Calculations on the band of the C-H stretch of CH bonded to two C and Ru (5 modes per cell) at the reacting site before the step O-H* + O-Ru(C5H5)* → (O)2Ru* + CpH (earlier: RuCp2 binds at O-H and loses Cp as CpH) on amorphous SiO2 with 4.1 OH per nm² (1.5 nm² cell) with DFT (PBEsol) (remark: one small patch, and a learned potential made the glass) yield an avg. bond length (stretching bonds) of 1.092 angstrom.